DFT results

DFT (LDA) predicts that PtCo2NiGe4 [Pm] (remark: doubtful: it includes the strain energy of another functional's geometry) has a ΔH$_f$ of -0.39 eV/atom.
DFT-r2SCAN predicts that a palladium-on-cobalt substitution (Pd$_\text{Co}$) in Ni$_4$PtCo$_2$Fe$_7$ [P2/m] (1 in 4) has a unit-cell parameter a of 5.851 Å, a b-axis length of 3.477 Å, a unit cell dimension c of 8.233 Å, a ⟨d$_{NN}$⟩ (dopant site, 12-fold coordination) of 2.610 Å and a volume change per atom of 1.002 %.
r2SCAN+D3(BJ)+SOC predicts that CuY$_2$Mg$_2$ [Ibam] (remark: doubtful: it includes the strain energy of another functional's geometry) has a ΔH$_f$ of -0.09 eV/atom.
DFT-PBEsol gives the (10-10) surface of Ni6Ge2Si [P-62m] (22.2 Å film) an average nearest-neighbor distance of 2.325 Å, a distance between the top and bottom atomic planes of the slab of 20.49 Å and a shortest interatomic distance of 2.262 Å.
HISS predicts that BiSn$_2$AgNi$_3$ [Cm] has a theoretical bandgap energy of 0.00 eV.
r2SCAN-L gives Nb$_5$BGe$_3$ [P6$_3$/mcm] a density of states N(E) averaged over approximately E$_F$ ± 0.4 eV of 0.495 states/eV per atom.
BLYP gives an indium-on-zinc substitution (In$_\text{Zn}$) (site 3 of 7) in Zn$_7$MgS$_7$Te [P1] (1 in 14) (remark: doubtful: it includes the strain energy of another functional's geometry) a ΔE$_{sub}$ of 1.75 eV.
r2SCAN+rVV10 gives the (010) surface of HgZnSe2 [Cm] (6.2 Å film) an electron affinity χ of 4.27 eV.
DFT-PBEsol predicts that a zinc-on-indium substitution (Zn$_\text{In}$) in Sn$_2$GaIn [P4/mmm] (1 in 8) (remark: doubtful: the cells may differ in a second way, such as a distortion that only some of them made, so their differences needn't come from the stated change) has a density of states N(E) averaged over approximately E$_F$ ± 0.4 eV of 0.470 states/eV per atom.
DFT-PBEsol predicts that In$_2$AuLa$_3$Mg$_3$ [P$\bar{6}$2m] has a volume of 26.5 Å^3/atom.
DFT-PBEsol predicts that MnTi$_4$Se$_8$ [I$\bar{4}$m2] has a unit-cell parameter a of 7.330 Å and a unit cell dimension c of 10.37 Å.
v2-sregTM gives Mo5RuPtAl [Pmm2] a density of states N(E) averaged over approximately E$_F$ ± 0.4 eV of 0.618 states/eV per atom.
PET-OMat-S (machine-learned potential) predicts that GaFe$_{12}$Ge$_3$ [Imm2] has a compression modulus of 123 GPa.
DFT-r2SCAN predicts that a manganese-on-iron substitution (Mn$_\text{Fe}$) in tetrataenite (FeNi) (1 in 16) has a ΔE$_{sub}$ of -0.05 eV.
MS-PBEl predicts that Zn substituting for Al in HfRuCoAl [F-43m] (1 in 8) (remark: doubtful: it includes the strain energy of another functional's geometry) has a ΔE$_{sub}$ of 1.57 eV.
DFT (LDA) gives a neutral scandium monovacancy (V$_\text{Sc}$) (site 1 of 2) in In$_3$Sc$_2$YN$_6$ [P4mm] (48-atom cell, from the pure elements) (remark: doubtful: it includes the strain energy of another functional's geometry) a defect formation enthalpy ΔH$_f$ of 9.71 eV.